Al2Zn2Ag (No. 166)
functional: r2SCAN
enthalpy of formation: 0.00 eV atom⁻¹

BiAu6Pd5 (No. 71)
functional: r2SCAN
reflectance at 450 nm: 53 %
reflectance at 550 nm: 60 %
reflectance at 633 nm: 64 %
reflectance at 650 nm: 65 %

SrAu2Te2 (P-3m1)
functional: HSE06
calculated electronic band gap Eg with SOC included: 0.00 eV

PdPtCu2 (Cmmm)
functional: r2SCAN
average partial charge on palladium by Bader partitioning: -0.19 e
average partial charge on platinum by Bader partitioning: -0.48 e
average partial charge on copper by Bader partitioning: 0.34 e

TaK3TeSe3 (No. 160)
functional: r²SCAN + spin-orbit coupling
bandgap (r2SCAN, SOC included): 2.10 eV

InIrRhMg (No. 216)
functional: r2SCAN
remark: metallic, and in good metals electrons carry most of the heat
Pugh's ratio B/G: 1.99
longitudinal sound velocity: 4.96 km s⁻¹
transverse acoustic velocity: 2.72 km s⁻¹
average sound velocity: 3.04 km s⁻¹
ΘD: 361 K
minimum lattice thermal conductivity: 0.93 W/mK

SnGa3Zn4Sr2 (No. 115)
functional: r2SCAN
incompressibility: 57 GPa

Cr2SmLaO8 (No. 119)
functional: r²SCAN+U
total magnetization excluding 4f moments: 0.00 μB per formula unit

La9Sb16Br3 (P63/m)
functional: r²SCAN+rVV10
enthalpy of formation: -1.25 eV atom⁻¹

Ga2YLa2 (No. 12)
functional: r2SCAN
average partial charge on lanthanum by Bader partitioning: 1.09 e
average partial charge on yttrium by Bader partitioning: 1.26 e
average partial charge on gallium by Bader partitioning: -1.72 e

AgBaP (No. 63)
functional: r²SCAN+rVV10 shifted to the HSE06 gap
long-wavelength index of refraction: 3.29
high-frequency dielectric constant: 10.9
RI at 589 nm: 3.70
long-wavelength birefringence: 0.381
birefringence value (Δn) at λ = 589 nm: 0.402
E_onset (direct absorption, α = 1/μm): 0.67 eV

Sc4Ni3Cu2 (C2/m)
functional: r2SCAN
mean Sc Bader volume: 11.3 Å³
mean Ni Bader volume: 19.5 Å³
mean Cu Bader volume: 18.8 Å³